Computed values

| formula | system | method | remark | result |
|---|---|---|---|---|
| amorphous HfO₂ with 6.7 OH/nm², functionalized by O-H* + MoOF₄ → O-MoOF₃* + HF | reaction MoOF3* + H2 → MoHOF2* + HF, 1.19 nm² supercell, gas pressure 10 Pa | transition-state theory on optB88-vdW//r2SCAN+rVV10 | not checked against measurements; an unconfirmed saddle; one patch of a glass that a learned potential made; the precursor's own reaction is doubtful; with estimated vibrations | lg(r_net / s⁻¹) per site, competing pathways excluded, T = 150 °C -12.6; lg(r_net / s⁻¹) per site, competing pathways excluded, T = 250 °C -9.1; lg(r_net / s⁻¹) per site, competing pathways excluded, T = 350 °C -6.8; lg(r_net / s⁻¹) per site, competing pathways excluded, T = 450 °C -5.2 |
| dried amorphous SiO2, with strained, exposed Si and 1.4 free OH per nm² | reaction Ru(EtCp)2 → RuC14H17* + H* (Ru(EtCp)2 = bis(ethylcyclopentadienyl)ruthenium) at a full inhibitor layer of aniline (bound by aniline → C6H6N* + H*; 1.4 per nm²), 1.45 nm² cell, gas at 10 Pa | transition-state theory on optB88-vdW//r2SCAN+rVV10 | not checked against measurements; one patch of a glass that a learned potential made; the product can fall back, so it assumes a further step that takes 1 s; the slab has a lower form; with estimated vibrations | lg(r_net / s⁻¹) per site, competing pathways excluded, T = 150 °C -18.9; lg(r_net / s⁻¹) per site, competing pathways excluded, T = 250 °C -18.4; lg(r_net / s⁻¹) per site, competing pathways excluded, T = 350 °C -18.0 |
| bare (110) face of tungsten | reaction MoOCl4 → MoOCl3* + Cl* at a full inhibitor layer of butanethiol (bound by BuSH → C4H9S* + ½ H2; 6.1 per nm²), less one molecule per cell,, 1.48 nm² supercell, gas pressure 10 Pa | transition-state theory on optB88-vdW//r2SCAN+rVV10 | not checked against measurements; from a constrained structure, not a true saddle; other bonds change too; the inhibitors move aside, over an unknown barrier; the product can fall back, so it assumes a further step that takes 1 s; the reference layer relaxed to a lower form; with estimated vibrations | lg(r_net / s⁻¹) per site, competing pathways excluded, T = 250 °C 2.5; lg(r_net / s⁻¹) per site, competing pathways excluded, T = 400 °C 2.0; lg(r_net / s⁻¹) per site, competing pathways excluded, T = 550 °C 1.6 |
| bare (111) face of copper | reaction C12H28NSi* → CH2* + C11H26NSi* at a full inhibitor layer of (dimethylamino)dimethyl(octyl)silane (bound by SiMe2(nOct)(NMe2) → SiC12H28N* + ½ H2; 1.3 per nm²), 1.48 nm² surface unit cell | transition-state theory on optB88-vdW//r2SCAN+rVV10 | r2SCAN+rVV10 missed its lab check on layers' densities and losses; counts from a higher form of the layer; faster ways of decomposing weren't searched; no saddle was found; the product can fall back, so it assumes a further step that takes 1 s; the products may lie far above their lowest places; with estimated vibrations | lg(r_net / s⁻¹) per site, competing pathways excluded, T = 150 °C -19.0; lg(r_net / s⁻¹) per site, competing pathways excluded, T = 250 °C -15.4; lg(r_net / s⁻¹) per site, competing pathways excluded, T = 350 °C -12.9; lg(r_net / s⁻¹) per site, competing pathways excluded, T = 450 °C -11.1 |
| bare TiN(100) | reaction HfCl4 → HfCl3* + Cl* at a full inhibitor layer of aniline (bound by aniline → C6H6N* + ½ H2; 4.5 per nm²), less one molecule per cell,, 1.78 nm² cell, gas at 10 Pa | transition-state theory on optB88-vdW//r2SCAN+rVV10 | not checked against measurements; from a constrained structure, not a true saddle; the top may be a constrained point on the way into the layer; with estimated vibrations | lg(r_net / s⁻¹) per site, competing pathways excluded, T = 150 °C 1.8; lg(r_net / s⁻¹) per site, competing pathways excluded, T = 250 °C 1.3; lg(r_net / s⁻¹) per site, competing pathways excluded, T = 350 °C 1.0 |
| bare (0001) face of ruthenium | reaction Ru(tmm)(CO)3 → Ru(tmm)(CO)2* + CO* (Ru(tmm)(CO)3 = tricarbonyl(trimethylenemethane)ruthenium) at a full inhibitor layer of dichlorodimethylsilane (bound by SiMe2Cl2 → SiC2H5Cl2* + ½ H2; 2.5 per nm²), less one molecule per cell,, 1.57 nm² supercell, gas pressure 10 Pa | transition-state theory on optB88-vdW//r2SCAN+rVV10 | not checked against measurements; the inhibitors move aside, over an unknown barrier; with estimated vibrations | lg(r_net / s⁻¹) per site, competing pathways excluded, T = 150 °C 4.2; lg(r_net / s⁻¹) per site, competing pathways excluded, T = 250 °C 4.2; lg(r_net / s⁻¹) per site, competing pathways excluded, T = 350 °C 4.1 |